When AgMgBi (space group C2/m) is calculated with N12, the cell volume per atom is 24.0 Å^3/atom.

When Mg4ZnCd3Al4 (space group P-43m) is calculated with DFT-HSE06, the density of electronic states g(E) within roughly 0.4 eV on either side of the Fermi level is 0.325 states/eV per atom.

When Na2HgSiS4 (space group I-42m) is calculated with MS2, the formation enthalpy is -0.82 eV/atom.

We ran B1WC on Cs$_2$InBiCl$_6$ (space group Fm$\bar{3}$m) and found that its lowest ω$_{opt}$(Γ) (< 0 if imaginary) is -39.89 cm^-1.

We ran DFT-HSE06 on Sr$_2$ZnSeO$_6$ (space group Fm$\bar{3}$m) and found that its largest normal-mode wavenumber at the simulation cell's Brillouin-zone center is 776.0 cm^-1.

We ran PET-OMat-S (machine-learned potential) on Y$_4$Ir$_2$AgAuC$_2$ (space group I4/mmm) and found that its formation enthalpy is -0.67 eV/atom.

When ordered MgTe$_{0.5}$Se$_{0.5}$ (space group P4/mmm) (3/3 superlattice) is calculated with DFT-PBEsol, the cell volume per atom is 23.1 Å^3/atom.

When Hf3TiRh4Sb4 (space group P-43m) is calculated with DFT-PBEsol, the incompressibility is 156 GPa.

When Hg$_4$ZnSe$_2$Te$_3$ (space group R3m) (-2% isotropic strain within the (11$\bar{2}$0) plane) is calculated with Stillinger-Weber (force field), the energy difference ΔE with respect to the unstrained lattice is 5.596 meV atom⁻¹ and the average in-plane normal stress (+ tensile, − compressive) is -1.509 GPa.

We ran DFT-r2SCAN on Sn$_4$Si$_3$C (space group P3m1) (+0.75% isotropic strain within the (0001) plane) and found that its a is 4.109 Å, its c-axis length is 13.51 Å, its density is 4.802 g cm⁻³, its average nearest-neighbor distance ⟨d$_{NN}$⟩ is 2.404 Å, its shortest C–neighbor distance in the first coordination shell is 2.218 Å and its longest C bond length in the first coordination shell is 2.447 Å.

We ran DFT-PBEsol on Zr4In2BO (space group P-3m1) and found that its formation enthalpy is -0.97 eV/atom.

We ran HSE12s on K$_2$MoO$_2$S$_2$ (potassium dithiomolybdate) (space group C2/c) and found that its theoretical E$_g$ (direct) is 3.248 eV.